{"formula": "Cu self-diffusion along the Σ13 (510)[001] symmetric tilt grain boundary in fcc Cu", "xc": "PBEsol", "remark": "the same calculation in r2SCAN missed its lab check; may depend on the cell's width", "activation energy difference relative to bulk diffusion, along the easiest direction [eV]": -1.66}